[HSE06] Sr₂PdAs₂ (space group C2/m): calculated band gap E_g = 0.00 eV
[r²SCAN] Rb₂Ti₄O₉ (space group C2/m): elastic constant C44 = 61.7 GPa, elastic constant C55 = 42.6 GPa, elastic constant C66 = 24.7 GPa, elastic constant C15 = 6.8 GPa, elastic constant C25 = 5.5 GPa, elastic constant C35 = -29.5 GPa
[r²SCAN] La₃Rh₉GeB₂ (space group P3̄m1): rigidity modulus = 33.1 GPa, E = 92.9 GPa, Poisson's ratio = 0.40, density = 9.56 g/cc, bulk modulus = 160 GPa, Ranganathan–Ostoja-Starzewski anisotropy index = 7.6
[r²SCAN] EuSnSi₃O₉ (space group P6̄c2): minimum silicon–oxygen bond distance d_min = 1.61 Å, minimum tin–oxygen bond distance d_min = 2.05 Å, minimum europium–oxygen bond distance d_min = 2.63 Å
[r²SCAN] Li6SeO6 (space group R-3): ΔH_f = -1.78 eV atom⁻¹
[r²SCAN] CaGeSi (space group C2/m): reflectance at 450 nm = 50 %, reflectance at 550 nm = 45 %, reflectance at 633 nm = 42 %, reflectance at 650 nm = 42 %
[r²SCAN] Ba₃Mg₇In₂ (space group P2/m): lightness (L*) = 81, CIE 1976 a* coordinate = -1, CIE b* = 4, CIELAB chroma = 4
[r²SCAN] AgCrGeSe₃ (space group Cmcm): electron mass parallel to the c-axis = 0.77 m₀, electron effective mass along [010] = 1.8 m₀, effective electron mass in the a direction = 2.1 m₀
[r2SCAN+U+rVV10] Cs₂TiI₄ (space group Fmmm): total magnetic moment per atom = 0.00 Bohr magnetons per atom
[r²SCAN] TaCuAl₂ (space group P4/mmm): ΔH_f = -0.29 eV atom⁻¹
[r2SCAN+rVV10] NaCl·2H₂O (space group P2₁/c): principal EFG component V_zz at the Na site = -0.61 ×10²¹ V/m², η of the EFG at Na = 0.55, magnitude of the Na quadrupole coupling constant = 1.52 MHz, highest NQR transition frequency for Na = 0.800 MHz, principal EFG component V_zz at the Cl site = 1.61 ×10²¹ V/m², η of the EFG at Cl = 0.45
[r²SCAN] HfZrTiIr (space group Imm2): N(E_F) = 0.75 per eV per atom
[r²SCAN] LiCaAlSi₂ (space group I4̄m2): Ca 3d partial density of states at the Fermi level per eV per Ca atom = 0.24, Al 3p partial density of states at the Fermi level per eV per Al atom = 0.19, Si 3p partial density of states at the Fermi level per eV per Si atom = 0.18
[r²SCAN] BaMg₁₁Zn (space group C2/m): abs. cross section per particle volume (small sphere in water, 400–700 nm) = 9.7 μm²/μm³, abs. cross section per particle volume (small sphere in water, 700–1350 nm) = 2.4 μm²/μm³
[r2SCAN+rVV10] Cs₃MoS₃ (space group C2/m): average net Bader charge per Cs atom = 0.79 e, average net Bader charge per Mo atom = 1.07 e, average net Bader charge per S atom = -1.15 e
[r2SCAN+rVV10] C30H22Br8Cd2N4O12 (space group P-1): bulk modulus = 21 GPa